Compound & Symmetry & System & Theory & Remark & Result \\
\hline
hydrogen-free a-SiOC containing 9 at.% carbon (Si$_{42}$C$_{10}$O$_{64}$ cell) & - & reaction Si-C + CH3OH → Si-OCH3 + H-C of one molecule with one Si-C bond, at one 2.05 Å bond picked for a low transition state, with the attacked Si bonded to 2 O and 2 C, and the leaving C to 4 Si at angles of 100°, 101° and 113° to the bond & transition-state theory on r2SCAN+rVV10 & not checked against measurements; the glass is a bond-switching model; no tunnelling or back reaction & log10 of the prefactor in s⁻¹ (including the zero-point term, 900 °C) 9.8 \\
hydroxylated monoclinic HfO$_2$ (-111) with terminal and bridging OH densities of 2.3 and 2.3 nm⁻² respectively & - & reaction O-H* + InCl3 → O-InCl2* + HCl (first ligand exchange), 1.31 nm² cell & r2SCAN+rVV10 & - & zero-point correction to the adsorption energy before reaction 0.04 eV; zero-point correction to the reaction energy (from the separated reactants to the separated products) -0.10 eV \\
monoclinic ZrO2 & P21/c & Cl on O's site next to La on Zr's site, charge 0, on the O site with 3 Zr at 2.05 to 2.16 Å, atom: O with 2 Zr at 1.98 to 2.14 Å and 1 La at 2.25 Å, 2.2 Å from the defect & HSE06 ΔSCF on r2SCAN geometries & such values missed their lab check & core-level O 1s binding-energy shift (relative to the same site in the perfect crystal) -0.29 eV; core-level O 1s binding-energy shift (relative to the mean over O's sites in the perfect crystal) -0.54 eV \\
rearranged amorphous Si$_3$N$_4$ with NH$_2$ and NH groups & - & one impact of a neutral 35 eV Ar atom, incident along the normal, aimed at a point 0.1 Å from the middle of the widest gap between the top atoms, on a line that passes 1.87 Å from H 2.1 Å below the top and 0.54 Å from N 3.1 Å below the top, slab at 0 K, depths below the host's highest atom, negative above it & r2SCAN molecular dynamics & the slab is thin for this impact; one trajectory, not a mean; a learned potential made the glass & depth of the projectile (at 293.9 fs) 1.03 Å; depth of the projectile (at 349.9 fs) -0.65 Å \\
4H-silicon carbide & - & Al on the C site, on the hexagonal site of C, net spin 1 μB at charge 0 and 0 μB at charge -1, in a metastable form at charge -1 & DFT-HSE06 & the same atoms are lower as another defect & mass-weighted displacement ΔQ between the charge states (0/-1) 0.79 amu^½ Å; largest displacement of an atom between the charge states (0/-1) 0.07 Å \\
bare Pt(111) & - & ordered monolayer of the thiol C2H6S (R-SH → RS* + ½ H2, R = ethyl), 5 molecules per nm², 1 per cell & rev-vdW-DF2 & this kind of calculation missed its lab check & monolayer thickness (from the uncoated surface's top atom to the molecules', not counting H) 4.1 Å \\
Sn–O bond cleavage in Sn(OH)$_3$-OSn(OH)$_3$ (SnO$_2$ cluster model) by HO$_2$⁻ in aqueous solution with the anion's O–O bond left intact & - & 3 further explicit waters, etchant at 1 mol/L, a path on which the metal first binds the new group & r2SCAN-D4/SMD//B3LYP-D4 & this method missed its lab check; rough, as its top isn't a saddle; the metal has fewer neighbors than in many solids, so may react far more easily than its film; the metal may hold too few waters; ωB97M-V's barriers on metals are below measured ones; forms with a further bridge, which can be much lower, were left out & log10 of the Eyring rate per bond in s⁻¹ (25 °C, 1 mol/L of etchant) 5.1 \\
dangling bond of O3≡Si• type near the SiO$_2$/Si$_{0.5}$Ge$_{0.5}$(001) interface (Si$_{0.5}$Ge$_{0.5}$ strained to Si) & - & 3.6 Å into the amorphous SiO2 from interface 2, total charge 0, reaction: Si-H + HCl → Si-Cl + H2 & RPBE & one path at one site in one model; not checked against measurements & energy of the initial state relative to the neutral passivated site alone and HCl in the gas 0.48 eV; energy of the transition state relative to the neutral passivated site alone and HCl in the gas 1.94 eV; reaction energy from separated reactants to separated products -0.56 eV \\
ruthenium metal & P6$_3$/mmc & adsorbed B* on the (0001) facet, unreconstructed, with the A step (close-packed, with a square microfacet), on the vicinal (01-19) surface with terraces 10.5 Å wide on average, between A and B steps in turn, one B per 8.1 Å of step, with B at the step, bonded to 2 Ru of the step's foot and 2 Ru of the step's edge & DFT-PBEsol & - & height above the unrelaxed step edge -0.57 Å; offset from the unrelaxed step edge towards the lower terrace 1.43 Å; shortest B-Ru distance 2.08 Å \\
niobium monocarbide & Fm-3m & interstitial N atom, most stable site, N taken from NH3 with release of H2 & r2SCAN+rVV10 on rescaled r2SCAN geometries & not checked against measurements; the defect's cell may have distorted, which slightly raises its energy & solution energy (without zero-point energy) 4.56 eV; solution energy (with zero-point energy from r2SCAN) 4.17 eV \\
gas-phase insertion Ru(CH3)Cp(CO)2 + SiF2 → Ru(SiF2CH3)Cp(CO)2 & - & - & PW6B95-D3(BJ)//ωB97X-D3(BJ) & the same calculation in ωB97M-V missed its lab check on transition metals' reaction enthalpies & reaction enthalpy at 298 K -290.8 kJ/mol \\
amorphous Al2O3 with 7.2 OH per nm² & - & N atom (in C12H33N4Zr; bonded to H, 2 C and Zr; donating an H bond to O) of reacted Zr(NEtMe)4 (turned into C12H33N4Zr (with H from the slab, on O)), coverage 0.45 per nm² & r2SCAN on r2SCAN+rVV10 geometries & one small patch, and a learned potential made the glass; the surface is metastable, as it has a lower form; other products may be lower & Bader charge of N (ground state) -1.26 e; Bader charge of N (with the core hole, counting its charge) -1.22 e; adsorbate's gain of Bader electrons with the core hole (which overstates the charge transfer) 0.10 \\
Y(OH)$_2$(H$_2$O)-OSi(OH)$_3$ + HF$_2$⁻ reaction in water (Y–O bond breaking, Y silicate cluster model) & - & 3 further explicit waters, etchant at 1 mol/L, a path on which the metal first binds the new group & r2SCAN-D4/SMD//B3LYP-D4 & this method missed its lab check; includes the metal's uptake of water; the metal may hold too few waters; forms with a further bridge, which can be much lower, were left out & Gibbs energy of the product complex relative to the separated reactants (25 °C) -98.4 kJ/mol \\
Al$_{0.25}$Ga$_{0.75}$N with Si$_3$N$_4$ films on its polar faces & - & Ga atom (bonded to 3 N at 1.99 to 2.03 Å and 1 Si at 2.53 Å; 0.0 Å from the defect's centre; 0.5 Å into the Al0.25Ga0.75N from the interface at the metal face (0001) of Al0.25Ga0.75N) at a Ga dangling bond (backed by three N) (charge -1; 0.5 Å into the Al0.25Ga0.75N from the interface at the metal face (0001) of Al0.25Ga0.75N) in a stack & PBEsol ΔSCF on HSE06 geometries & atoms' shifts narrowly missed their lab check; one small model of the interface; the defect has rebonded away from its first site & core-level Ga 2p binding-energy shift (relative to the same atom without the defect) -0.40 eV; initial-state part of the Ga 2p shift (relative to the same atom without the defect) -0.26 eV; final-state (screening) part of the Ga 2p shift (relative to the same atom without the defect) -0.14 eV \\
perovskite BaTiO$_3$ with 1 K at Ba sites and 1 Ta at Ti sites among 8 formula units & - & one quasi-random cell, stress-free, space group Cm, pseudocubic axes a ≤ b ≤ c, single domain at 0 K and fixed strain & r2SCAN+rVV10 with PBEsol's Born charges and ε∞ & this method missed its lab check; the cell is polar, so this may be a frozen ferroelectric's response & permittivity between fields of ±1 MV/cm (along b) 56.1; polarization induced by 1 MV/cm (along b, in the stiffer sense) 4.08 μC/cm²; energy density stored at 1 MV/cm (along b, in the stiffer sense) 1.94 J/cm³; polarization induced by 1 MV/cm (along b, in the softer sense) 5.68 μC/cm²; energy density stored at 1 MV/cm (along b, in the softer sense) 3.05 J/cm³ \\
RuAl(110) (clean surface) & - & C atom (bonded to H, 2 C and Ru; one of 3 alike) of intact adsorbed (2,4-dimethylpentadienyl)(ethylcyclopentadienyl)ruthenium, coverage 1.00 per nm² & r2SCAN ΔSCF on r2SCAN+rVV10 geometries & not checked against measurements; partly dissociated, with a bond stretched by over 18% & core-level C 1s binding-energy shift (relative to C bonded to H, 2 C and Ru in gaseous Ru(EtCp)(dmpd), a mean over 3 such atoms, after adding the adsorbate-free surface's work function) -0.46 eV; initial-state part of the C 1s shift (relative to C bonded to H, 2 C and Ru in gaseous Ru(EtCp)(dmpd), a mean over 3 such atoms, after adding the adsorbate-free surface's work function) 1.88 eV; final-state (screening) part of the C 1s shift (relative to C bonded to H, 2 C and Ru in gaseous Ru(EtCp)(dmpd), a mean over 3 such atoms, after adding the adsorbate-free surface's work function) -2.34 eV \\